We ran HSE on Mg on Al's site next to N on O's site in alpha-Al2O3 (space group R-3c) (charge -1, spin 1/2, about C1 symmetry, nucleus: O with 3 Al at 1.82 to 1.92 Å and 1 Mg at 1.97 Å, 2.88 Å from the atom with the most spin) and found that its a_iso(¹⁷O) is -8.59 MHz, its ¹⁷O anisotropic HFCC A_aniso (A∥ = A_iso + 2A_aniso) is -3.47 MHz, its C_Q(¹⁷O) is 2.40 MHz, its EFG asymmetry parameter η is 0.58, its ∫(ρ↑ − ρ↓) dV over the atom's Voronoi cell is 0.020 electrons and its integrated s spin density inside the atomic PAW sphere is 0.001 electrons.

When Zn_Ga-Zn_Ga in monoclinic gallium oxide (charge -1, spin 1/2, on the Ga site with 4 O at a mean 1.84 Å and the Ga site with 4 O at a mean 1.84 Å, about Cs symmetry, nucleus: O with 1 Ga at 1.97 Å and 2 Zn at 1.99 Å, with the most spin) is calculated with PBEsol on HSE06 geometries, the a_iso(¹⁷O) is -32.5 MHz, the ¹⁷O anisotropic HFCC A_aniso (A∥ = A_iso + 2A_aniso) is -91.5 MHz, the C_Q(¹⁷O) is -7.13 MHz and the ∫(ρ↑ − ρ↓) dV over the atom's Voronoi cell is 0.604 electrons.